Relaxed structures from a DFT study of the reaction Si-H* + SiH(NMe2)3 → Si-NMe2* + SiH2(NMe2)2 (ligand's swap with surface hydrogen) on Si(100)-(2×1), with one H on each dimer atom

They can include metastable forms, forms that only their symmetry keeps from distorting, and reference structures, such as a clean host or a free molecule. Many lattices were held, and may come from another functional. Learned potentials proposed many of the starting structures, and made any amorphous part.

A slab (6 C, 43 H, 3 N and 57 Si atoms), relaxed in r2SCAN+rVV10 with the first 32 atoms held:
109
Lattice="10.8715 0 0 0 10.8715 0 0 0 30" pbc="T T F"
H 0.806 0.806 6.006
H 6.239 0.804 6
H 1.912 1.912 6.006
H 7.35 1.914 6
H 3.524 3.524 6.006
H 8.957 3.522 6
H 4.63 4.63 6.006
H 10.068 4.632 6
H 0.804 6.239 6
H 6.242 6.242 6.006
H 7.348 7.348 6.006
H 1.914 7.35 6
H 3.522 8.957 6
H 8.959 8.959 6.006
H 4.632 10.068 6
H 10.066 10.066 6.006
Si 0 0 6.928
Si 5.436 0 6.928
Si 2.718 2.718 6.928
Si 8.154 2.718 6.928
Si 0 5.436 6.928
Si 5.436 5.436 6.928
Si 2.718 8.154 6.928
Si 8.154 8.154 6.928
Si 4.077 1.359 8.287
Si 9.513 1.359 8.287
Si 1.359 4.077 8.287
Si 6.795 4.077 8.287
Si 4.077 6.795 8.287
Si 9.513 6.795 8.287
Si 1.359 9.513 8.287
Si 6.795 9.513 8.287
Si 8.13 0.023 9.643
Si 5.459 2.692 9.642
Si 10.85 2.741 9.643
Si 8.177 5.414 9.642
Si 2.695 5.458 9.643
Si 0.022 8.13 9.642
Si 5.414 8.178 9.643
Si 2.744 10.849 9.642
Si 1.365 1.361 10.914
Si 4.075 4.072 10.915
Si 6.797 6.797 10.916
Si 9.509 9.51 10.917
Si 6.793 1.356 11.085
Si 9.511 4.077 11.081
Si 1.359 6.795 11.081
Si 4.081 9.516 11.084
Si 0.004 0 12.219
Si 2.72 2.716 12.239
Si 5.437 5.432 12.221
Si 8.149 8.157 12.239
Si 5.438 -0.001 12.496
Si 8.152 2.717 12.48
Si 10.87 5.436 12.481
Si 2.72 8.155 12.477
Si 9.592 1.28 13.707
Si 4.002 1.437 13.74
Si 1.432 4.002 13.724
Si 6.717 4.154 13.717
Si 4.157 6.718 13.706
Si 9.435 6.869 13.722
Si 6.871 9.434 13.745
Si 1.283 9.59 13.713
Si 2.201 0.506 14.94
Si 0.499 2.209 14.936
Si 4.926 3.243 14.943
Si 3.222 4.941 14.933
Si 7.647 5.937 14.939
Si 5.938 7.63 14.943
Si 10.371 8.659 14.933
Si 8.677 10.368 14.936
H 2.55 0.12 16.34
H 0.112 2.578 16.331
H 5.304 2.901 16.346
H 2.85 5.327 16.328
H 8.032 5.542 16.327
H 5.526 7.967 16.335
H 10.766 8.277 16.322
H 8.334 10.772 16.326
H 5.65 0.31 16.371
H 4.819 9.9 17.279
C 5.356 10.845 17.383
H 7.891 8.477 17.488
H 7.479 1.582 17.592
H 4.656 0.724 17.777
N 6.498 10.693 18.256
H 5.126 6.297 18.353
H 6.893 6.439 18.364
H 9.998 9.19 18.439
C 7.164 1.08 18.522
Si 7.191 9.159 18.615
C 5.984 6.705 18.91
N 5.881 8.143 19.044
H 8.052 0.919 19.137
H 6.495 1.772 19.054
H 3.778 8.259 19.171
C 9.815 9.496 19.472
H 10.156 10.539 19.581
C 4.679 8.568 19.725
N 8.416 9.337 19.8
H 4.662 9.655 19.823
H 6.016 6.202 19.889
H 10.444 8.875 20.126
H 4.609 8.13 20.733
C 8.095 9.684 21.168
H 7.032 9.514 21.363
H 8.315 10.74 21.396
H 8.669 9.068 21.873

A slab (2 C, 29 H, 1 N and 56 Si atoms), relaxed in r2SCAN+rVV10 with the first 32 atoms held:
88
Lattice="10.8715 0 0 0 10.8715 0 0 0 30" pbc="T T F"
H 0.806 0.806 6.005
H 6.239 0.804 6
H 1.912 1.912 6.005
H 7.35 1.914 6
H 3.524 3.524 6.005
H 8.957 3.522 6
H 4.63 4.63 6.005
H 10.068 4.632 6
H 0.804 6.239 6
H 6.242 6.242 6.005
H 7.348 7.348 6.005
H 1.914 7.35 6
H 3.522 8.957 6
H 8.959 8.959 6.005
H 4.632 10.068 6
H 10.066 10.066 6.005
Si 0 0 6.928
Si 5.436 0 6.928
Si 2.718 2.718 6.928
Si 8.154 2.718 6.928
Si 0 5.436 6.928
Si 5.436 5.436 6.928
Si 2.718 8.154 6.928
Si 8.154 8.154 6.928
Si 4.077 1.359 8.287
Si 9.513 1.359 8.287
Si 1.359 4.077 8.287
Si 6.795 4.077 8.287
Si 4.077 6.795 8.287
Si 9.513 6.795 8.287
Si 1.359 9.513 8.287
Si 6.795 9.513 8.287
Si 8.13 0.023 9.643
Si 5.46 2.693 9.642
Si 10.848 2.74 9.641
Si 8.176 5.414 9.642
Si 2.695 5.458 9.641
Si 0.023 8.13 9.641
Si 5.414 8.178 9.642
Si 2.74 10.849 9.641
Si 1.358 1.358 10.915
Si 4.077 4.074 10.914
Si 6.799 6.8 10.917
Si 9.51 9.51 10.915
Si 6.793 1.357 11.084
Si 9.508 4.072 11.08
Si 1.359 6.794 11.08
Si 4.08 9.517 11.078
Si 2.718 2.716 12.231
Si 5.438 5.435 12.223
Si 8.153 8.16 12.239
Si 10.87 10.867 12.227
Si 8.153 2.713 12.487
Si 10.869 5.429 12.474
Si 2.724 8.156 12.472
Si 5.44 10.867 12.487
Si 9.588 1.272 13.726
Si 4.002 1.434 13.724
Si 1.428 3.997 13.717
Si 6.715 4.155 13.722
Si 4.155 6.721 13.709
Si 9.44 6.863 13.717
Si 6.886 9.451 13.741
Si 1.29 9.588 13.71
Si 2.209 0.505 14.937
Si 0.505 2.207 14.939
Si 4.911 3.244 14.932
Si 3.212 4.942 14.923
Si 7.646 5.945 14.937
Si 5.942 7.648 14.929
Si 10.39 8.637 14.927
Si 8.702 10.357 14.99
H 7.852 1.921 16.122
H 2.585 0.125 16.331
H 0.127 2.585 16.333
H 5.262 2.905 16.342
H 2.842 5.318 16.32
H 8.019 5.568 16.334
H 5.548 8.002 16.326
H 10.802 8.247 16.309
N 8.401 10.825 16.629
H 6.572 0.995 16.932
C 7.659 1.171 16.896
H 8.75 8.911 17.433
C 8.205 9.828 17.669
H 7.143 9.57 17.8
H 7.962 1.598 17.861
H 8.58 10.208 18.628

A slab (2 C, 29 H, 1 N and 56 Si atoms), relaxed in r2SCAN+rVV10 with the first 32 atoms held:
88
Lattice="10.8715 0 0 0 10.8715 0 0 0 30" pbc="T T F"
H 0.806 0.806 6.005
H 6.239 0.804 6
H 1.912 1.912 6.005
H 7.35 1.914 6
H 3.524 3.524 6.005
H 8.957 3.522 6
H 4.63 4.63 6.005
H 10.068 4.632 6
H 0.804 6.239 6
H 6.242 6.242 6.005
H 7.348 7.348 6.005
H 1.914 7.35 6
H 3.522 8.957 6
H 8.959 8.959 6.005
H 4.632 10.068 6
H 10.066 10.066 6.005
Si 0 0 6.928
Si 5.436 0 6.928
Si 2.718 2.718 6.928
Si 8.154 2.718 6.928
Si 0 5.436 6.928
Si 5.436 5.436 6.928
Si 2.718 8.154 6.928
Si 8.154 8.154 6.928
Si 4.077 1.359 8.287
Si 9.513 1.359 8.287
Si 1.359 4.077 8.287
Si 6.795 4.077 8.287
Si 4.077 6.795 8.287
Si 9.513 6.795 8.287
Si 1.359 9.513 8.287
Si 6.795 9.513 8.287
Si 8.13 0.024 9.643
Si 5.46 2.694 9.642
Si 10.848 2.74 9.642
Si 8.176 5.413 9.641
Si 2.695 5.458 9.642
Si 0.023 8.131 9.641
Si 5.413 8.178 9.641
Si 2.739 10.85 9.643
Si 1.354 1.357 10.919
Si 4.078 4.075 10.914
Si 6.796 6.797 10.915
Si 9.513 9.513 10.915
Si 6.797 1.362 11.084
Si 9.509 4.073 11.079
Si 1.36 6.795 11.08
Si 4.079 9.516 11.079
Si 10.862 0.001 12.238
Si 2.719 2.715 12.227
Si 5.438 5.435 12.227
Si 8.158 8.154 12.229
Si 5.439 0.001 12.482
Si 8.158 2.715 12.489
Si 10.87 5.43 12.472
Si 2.722 8.156 12.476
Si 9.572 1.268 13.742
Si 4.001 1.436 13.724
Si 1.433 3.999 13.71
Si 6.718 4.155 13.723
Si 4.156 6.722 13.713
Si 9.44 6.864 13.714
Si 6.875 9.436 13.722
Si 1.287 9.587 13.715
Si 2.207 0.507 14.936
Si 0.505 2.212 14.929
Si 4.914 3.242 14.933
Si 3.214 4.94 14.925
Si 7.648 5.947 14.938
Si 5.943 7.646 14.936
Si 10.382 8.643 14.926
Si 8.656 10.325 14.988
H 6.169 0.11 16.177
H 2.582 0.131 16.333
H 0.153 2.605 16.326
H 5.262 2.891 16.341
H 2.839 5.315 16.321
H 8.025 5.57 16.333
H 5.561 8.023 16.329
H 10.77 8.243 16.313
N 8.191 10.605 16.629
C 6.909 0.33 16.953
H 6.976 1.425 17.054
H 10.156 10.438 17.366
C 9.195 0.006 17.645
H 9.346 1.085 17.795
H 6.53 10.799 17.902
H 8.89 10.442 18.605

A slab (2 C, 29 H, 1 N and 56 Si atoms), relaxed in r2SCAN+rVV10 with the first 32 atoms held:
88
Lattice="10.8715 0 0 0 10.8715 0 0 0 30" pbc="T T F"
H 0.806 0.806 6.006
H 6.239 0.804 6
H 1.912 1.912 6.006
H 7.35 1.914 6
H 3.524 3.524 6.006
H 8.957 3.522 6
H 4.63 4.63 6.006
H 10.068 4.632 6
H 0.804 6.239 6
H 6.242 6.242 6.006
H 7.348 7.348 6.006
H 1.914 7.35 6
H 3.522 8.957 6
H 8.959 8.959 6.006
H 4.632 10.068 6
H 10.066 10.066 6.006
Si 0 0 6.928
Si 5.436 0 6.928
Si 2.718 2.718 6.928
Si 8.154 2.718 6.928
Si 0 5.436 6.928
Si 5.436 5.436 6.928
Si 2.718 8.154 6.928
Si 8.154 8.154 6.928
Si 4.077 1.359 8.287
Si 9.513 1.359 8.287
Si 1.359 4.077 8.287
Si 6.795 4.077 8.287
Si 4.077 6.795 8.287
Si 9.513 6.795 8.287
Si 1.359 9.513 8.287
Si 6.795 9.513 8.287
Si 8.131 0.023 9.644
Si 5.46 2.693 9.643
Si 10.848 2.74 9.642
Si 8.176 5.415 9.643
Si 2.696 5.458 9.642
Si 0.023 8.13 9.642
Si 5.415 8.178 9.642
Si 2.741 10.849 9.642
Si 1.358 1.358 10.915
Si 4.077 4.074 10.915
Si 6.799 6.8 10.92
Si 9.511 9.509 10.916
Si 6.794 1.357 11.085
Si 9.508 4.073 11.08
Si 1.36 6.794 11.081
Si 4.081 9.516 11.08
Si 2.718 2.716 12.231
Si 5.439 5.434 12.226
Si 8.153 8.161 12.243
Si 0.001 10.866 12.228
Si 8.153 2.714 12.486
Si 10.869 5.429 12.475
Si 2.724 8.155 12.474
Si 5.441 10.866 12.489
Si 9.591 1.276 13.723
Si 4.001 1.434 13.724
Si 1.43 3.997 13.718
Si 6.716 4.153 13.724
Si 4.157 6.72 13.711
Si 9.441 6.862 13.719
Si 6.886 9.453 13.746
Si 1.29 9.586 13.713
Si 2.209 0.504 14.939
Si 0.507 2.207 14.94
Si 4.912 3.24 14.934
Si 3.214 4.94 14.926
Si 7.646 5.944 14.939
Si 5.943 7.647 14.933
Si 10.386 8.639 14.928
Si 8.704 10.367 14.989
H 8.064 1.987 16.184
H 2.585 0.124 16.334
H 0.127 2.586 16.333
H 5.263 2.895 16.343
H 2.843 5.316 16.323
H 8.021 5.565 16.336
H 5.548 7.999 16.33
H 10.791 8.254 16.314
N 8.428 10.835 16.631
C 7.813 1.239 16.944
H 6.715 1.169 17
H 8.624 8.88 17.39
C 8.15 9.831 17.646
H 7.071 9.653 17.767
H 8.176 1.609 17.912
H 8.549 10.157 18.615

A slab (2 C, 29 H, 1 N and 56 Si atoms), relaxed in r2SCAN+rVV10 with the first 32 atoms held:
88
Lattice="10.8715 0 0 0 10.8715 0 0 0 30" pbc="T T F"
H 0.806 0.806 6.005
H 6.239 0.804 6
H 1.912 1.912 6.005
H 7.35 1.914 6
H 3.524 3.524 6.005
H 8.957 3.522 6
H 4.63 4.63 6.005
H 10.068 4.632 6
H 0.804 6.239 6
H 6.242 6.242 6.005
H 7.348 7.348 6.005
H 1.914 7.35 6
H 3.522 8.957 6
H 8.959 8.959 6.005
H 4.632 10.068 6
H 10.066 10.066 6.005
Si 0 0 6.928
Si 5.436 0 6.928
Si 2.718 2.718 6.928
Si 8.154 2.718 6.928
Si 0 5.436 6.928
Si 5.436 5.436 6.928
Si 2.718 8.154 6.928
Si 8.154 8.154 6.928
Si 4.077 1.359 8.287
Si 9.513 1.359 8.287
Si 1.359 4.077 8.287
Si 6.795 4.077 8.287
Si 4.077 6.795 8.287
Si 9.513 6.795 8.287
Si 1.359 9.513 8.287
Si 6.795 9.513 8.287
Si 8.131 0.023 9.643
Si 5.461 2.693 9.642
Si 10.848 2.74 9.642
Si 8.177 5.413 9.641
Si 2.696 5.458 9.642
Si 0.023 8.131 9.642
Si 5.413 8.177 9.641
Si 2.739 10.85 9.642
Si 1.353 1.355 10.919
Si 4.078 4.075 10.914
Si 6.796 6.796 10.914
Si 9.514 9.513 10.915
Si 6.798 1.361 11.084
Si 9.508 4.071 11.079
Si 1.36 6.795 11.08
Si 4.079 9.515 11.078
Si 10.863 0 12.239
Si 2.718 2.714 12.227
Si 5.439 5.434 12.227
Si 8.158 8.152 12.229
Si 5.44 0 12.482
Si 8.159 2.712 12.491
Si 10.869 5.429 12.472
Si 2.724 8.155 12.475
Si 9.573 1.264 13.745
Si 4.001 1.435 13.723
Si 1.432 3.997 13.711
Si 6.718 4.153 13.724
Si 4.156 6.721 13.714
Si 9.439 6.861 13.713
Si 6.875 9.434 13.722
Si 1.29 9.585 13.715
Si 2.209 0.505 14.937
Si 0.506 2.209 14.931
Si 4.912 3.241 14.932
Si 3.213 4.939 14.924
Si 7.648 5.944 14.939
Si 5.944 7.645 14.937
Si 10.387 8.636 14.925
Si 8.66 10.316 14.987
H 6.165 0.071 16.188
H 2.585 0.129 16.333
H 0.154 2.603 16.328
H 5.257 2.891 16.341
H 2.839 5.313 16.32
H 8.027 5.57 16.334
H 5.562 8.023 16.331
H 10.772 8.235 16.312
N 8.192 10.587 16.63
C 6.917 0.336 16.938
H 6.987 1.435 16.974
H 10.146 10.393 17.39
C 9.195 10.867 17.645
H 9.373 1.076 17.763
H 6.554 10.862 17.914
H 8.869 10.472 18.615
